First-principles data

## ZnO (P63mc) with Ge on 2.78% of the Zn sites (1.2×10²¹ cm⁻³), periodic array of neutral dopants, at the undoped r2SCAN lattice
r2SCAN meta-GGA results
remark: not checked against measurements
mean linear lattice strain if the cell were freed: 0.268 %
lattice strain along c if the cell were freed: 0.450 %
lattice strain perpendicular to c if the cell were freed: 0.177 %
linear lattice strain per dopant density: 2.28 Å³
calculated change in the band gap from the dopants' lattice strain alone: -0.015 eV

## N on O's site in amorphous In-Ga-Zn oxide (In:Ga:Zn = 3:1:1), at an O site originally bonded to In at 2.06 Å, In at 2.06 Å, In at 2.17 Å
HSE06 (relaxed in HSE06) results
remark: a learned potential made the glass; not checked against measurements, and a related check on crystals missed; the RPA puts such levels lower in energy; one site in one model
transition level below conduction band (+1/-1): 0.54 eV

## amorphous In-Ga-Zn-O (In:Ga:Zn = 1:3:2), O atom (neighbours Ga at 1.90 Å (which has 3 O), Ga at 1.91 Å (4 O), Zn at 2.17 Å (5 O), In at 2.19 Å (5 O); 2.96 Å from the defect) at an O vacancy (charge 0; the missing O was bonded to 1 In and 2 Ga; nearest metals Ga at 1.5 Å, Ga at 1.6 Å, In at 2.7 Å, Zn at 3.3 Å and In at 3.5 Å)
LAK with a full core hole on r2SCAN geometries results
remark: such values missed their lab check; a learned potential made the glass
shift of the onset of the O K-edge absorption (relative to the same atom without the defect): -0.38 eV
shift of the centroid of the O K-edge absorption (relative to the same atom without the defect): 0.04 eV

## SiF2 adsorption complex on an isolated two-dimensional MoS2 single layer, intact molecule, surface coverage 0.72 nm^-2
r2SCAN+rVV10 results
deformation energy of the surface: 0.00 eV
deformation energy of the adsorbate: 0.00 eV
interaction energy of the deformed adsorbate and surface: -0.36 eV
nonlocal dispersion term of the adsorption energy: -0.18 eV
zero-point energy change on adsorption: 0.02 eV
highest harmonic wavenumber of the adsorbate: 828 cm-1

## regular Si-Si bond with added H near the interface of SiO2 on Si(001), depth in a-SiO2 = 0.2 Å, relative to interface 2
r2SCAN meta-GGA results
remark: one site in one model; the passivant doesn't stay bonded at the defect; the defect moves or rebonds away from this site; the same calculation in HSE06 missed its lab check
transition level above valence band of Si (+1/-1): 0.54 eV

## amorphous In-Ga-Zn oxide (In:Ga:Zn = 5:1:3), O atom (bonded to 1 Ga and 3 Zn; 3.01 Å from the defect) at an O vacancy holding one H (charge +1; as H on metal; the missing O was bonded to 1 Ga and 2 Zn; nearest metals Ga at 1.9 Å, Zn at 2.0 Å, Zn at 2.3 Å, In at 3.0 Å and Ga at 3.4 Å)
r2SCAN meta-GGA results
remark: not checked against measurements; a learned potential made the glass; without the cell's charged background, about 0.2 eV higher per unit of positive charge; with the core hole its sign may differ
initial-state O 1s binding-energy shift (relative to its element's mean in the defect-free film): 0.71 eV
initial-state O 1s binding-energy shift (relative to the same atom without the defect): 0.14 eV

## the reaction Rh(CH2CHCH2)3(g) + 29/3 O2(g) → Rh(s) + 9 CO2(g) + 37/6 H2(g) + 4/3 H2O(g)
rev-vdW-DF2 results
remark: this method missed its lab check, putting depositions too far uphill
electronic reaction energy: -39.48 eV
reaction free energy with each gas at 1 bar (200 °C): -43.37 eV
reaction free energy with each gas at 1 bar (300 °C): -44.02 eV
reaction free energy with each gas at 1 bar (400 °C): -44.68 eV

## amorphous indium zinc oxide with an atomic In:Zn ratio of 1:3, O atom (bonded to 3 In and 1 Zn; 3.62 Å from the defect) at an O vacancy (charge 0; the missing O was bonded to 1 In and 3 Zn; nearest metals Zn at 1.7 Å, Zn at 1.9 Å, In at 2.2 Å, Zn at 2.4 Å and Zn at 3.1 Å)
LAK on r2SCAN geometries results
remark: such values missed their lab check; a learned potential made the glass; it may ionize in a larger cell
quadrupole coupling C_Q of ¹⁷O: 3.24 MHz

## w-GaN:Sc with Sc at 33.3% of cation sites, (0001) film, equibiaxial strain +3%, one SQS realization, cell contents Ga32Sc16N48
DFT (PBEsol) results
remark: the same calculation in HSE06 missed its lab check
calculated band gap (counting any defect levels): 2.03 eV

## low-density amorphous InGaZnO4 (5.53 g/cm³), Zn atom (with a share of the trapped electrons; neighbours O at 1.88 and 2.10 Å; nearest metal Ga at 2.50 Å; 1.52 Å from the defect) at an O vacancy (charge 0; the missing O was bonded to 2 In, 1 Ga and 1 Zn; nearest metals Zn at 1.5 Å, Ga at 1.6 Å, In at 2.3 Å, In at 2.6 Å and Zn at 3.8 Å)
LAK ΔSCF on r2SCAN geometries results
remark: not checked against measurements; a learned potential made the glass
core-level Zn 2p binding-energy shift (relative to its element's mean in the defect-free film): 0.51 eV

## clean Al(111) surface, surface Al atom (bonded to 9 Al, and to C of the adsorbate; 0.1 Å above the adsorbate-free surface's top heavy atom) beside the adsorbed product of the step Mo(CO)6 → Mo(CO)5* + CO*, areal coverage of 0.91 per square nanometer
r2SCAN on r2SCAN+rVV10 geometries results
remark: the product may have lower forms
Bader charge of Al (ground state): 0.61 e
Bader charge of Al (with the core hole, counting its charge): -0.72 e

## splitting of an adsorbed C2H2 molecule into 2 CH adspecies on Cu(111)
harmonic transition-state theory on RPBE//rev-vdW-DF2 results
remark: the saddle has no imaginary mode on a rigid slab
log10 of the forward rate constant in s⁻¹ (200 °C): -9.0
log10 of the forward rate constant in s⁻¹ (300 °C): -5.1
log10 of the forward rate constant in s⁻¹ (400 °C): -2.4
log10 of the backward rate constant in s⁻¹ (300 °C, per site at unit coverages): 10.2
log10 of the reaction probability per collision from the gas (300 °C): -15.6

## gaseous GaMe(hfac)⁻, anion of: (hexafluoroacetylacetonato)(methyl)gallium
ωB97M-V//ωB97X-D3(BJ) results
remark: a ground state's spin is unsure
ground-state spin multiplicity: 3

## HfCp(NMe2)3 adsorbed on bare MgO(100), intact molecule, surface coverage 0.71 nm^-2
rev-vdW-DF2//r2SCAN+rVV10 results
remark: not checked against measurements
adsorption energy (negative if bound): -0.60 eV

## W (wolfram) (space group Im-3m), Ca on W's site at the top of the slip by 1/2[1-11] on (110)
r2SCAN meta-GGA results
remark: not checked against measurements; the reference site may not be converged
segregation energy (on the site nearest the fault plane, negative if bound): -0.881 eV
change in the fault energy per 1% of sites (estimated for a dilute random solution): -35.3 mJ/m²

## H2S adsorbed on β-Si3N4(0001) with 6.0 Cl and 6.0 NH per nm², coverage 0.67 per nm², intact
RPA+rSE@PBEsol//r2SCAN+rVV10 results
remark: not checked against measurements
adsorption energy (negative if bound): -0.15 eV

## N dangling bond bonded to two Ga and one Al, close to the interface of Si3N4 on polar Al0.25Ga0.75N faces, 0.8 Å into the Al0.25Ga0.75N from interface 2, the N face, (000-1), of Al0.25Ga0.75N against Si3N4, total charge 0, reaction: N• + H2 → N-H + H
r2SCAN meta-GGA results
remark: one path at one site in one model; the released atom ends up bonded, not free; more than one step, with one saddle converged; not checked against measurements
forward barrier: 0.34 eV
reverse barrier: 0.89 eV

## InMe3 adsorbed on hydroxylated rutile SnO2(110), with 4.7 terminal OH and 4.7 bridging OH per nm², coverage 0.78 per nm², reacted: split into InCH3 (on O) and C2H6 (unbound), 2 In-C bonds opened and 1 C-C bond formed
r2SCAN+rVV10 results
remark: not checked against measurements; electrons probably enter the slab's conduction band, so it's sensitive to the cell and method; depends on the slab's thickness; other products may be lower
reactive adsorption energy from the gas (negative if exothermic): -1.79 eV

## 4H-carborundum, W dopant on a Si site, 4H polytype, charge +1, spin 1/2, on the quasi-cubic site of Si, about Cs symmetry, nucleus: Si with 4 C at 1.87 to 1.90 Å, 3.14 Å from the atom with the most spin, mean of 2 alike
r2SCAN on HSE06 geometries results
net spin on the atom (in its Voronoi cell): 0.009 electrons

## pair of neutral P and Cs atoms in vacuum, lowest electronic state found, unrestricted calculation
scalar-relativistic r2SCAN results
expectation value of S² (0.25 Å apart): 6.00
expectation value of S² (0.3 Å apart): 6.00
expectation value of S² (0.35 Å apart): 2.01
expectation value of S² (0.4 Å apart): 2.01
expectation value of S² (0.45 Å apart): 2.01
expectation value of S² (0.5 Å apart): 2.01

## gas-phase electron–ZnCl2 collision process yielding the ZnCl⁺ fragment ion, a neutral Cl atom and 2 free electrons
r2SCAN-D4//ωB97X-D3(BJ) results
remark: not checked against measurements
thermochemical threshold energy at 0 K: 13.49 eV

## low-density SiO2 glass, one Ne atom, in the ring of 9 Si and 9 O forming one cell's limiting constriction, whose centre lies 2.68 Å from the nearest atom of the undistorted network, shortest contact 2.74 Å for Ne···O
r2SCAN+rVV10 results
remark: the glass is a bond-switching model
length of the hop over the barrier: 3.8 Å
largest net move of an atom of the glass in the hop over the barrier: 0.0 Å
barrier of that single hop from its shallower side (at coarser settings): 0.07 eV
barrier of that single hop from its deeper side (at coarser settings): 0.07 eV

## aqueous conversion of [Ce(SO4)(OH)(H2O)6] (square antiprismatic, doublet, ligand bound by 1 sulfuryl O) to [Ce(SO4)(OH)(H2O)4] (pentagonal bipyramidal, doublet, ligand bound by 2 sulfuryl O), balanced by liquid water; ligand, in any protonation state: sulfate
ωB97M-V/SMD//B3LYP-D4 with 12 explicit outer waters and a learned potential's vibrations results
remark: not checked against measurements; unsure by about 10 kJ/mol
standard Gibbs energy change at 25 °C: 12.0 kJ/mol

## the gas-phase ion-pair formation e⁻ + P(CF3) → P⁻ + CF3⁺ + e⁻
CCSD(T)//ωB97X-D3(BJ) results
remark: not checked against measurements
thermochemical threshold energy at 0 K: 10.90 eV